DFT results

When CaBiGa₂O₆ (space group R3, #146) is calculated with DFT (r2SCAN), the splitting between the top valence band and the next same-spin band is 0.84 eV.